## Lu2TiO5 (Cmcm), (001) surface, 10.3 Å film
DFT (r2SCAN) results
electron affinity (EA): 1.2 eV

## monoclinic La2AgP2O (C2/m), (110)-oriented surface, 12.1 Å film
DFT (PBEsol) results
electron affinity (EA): 2.5 eV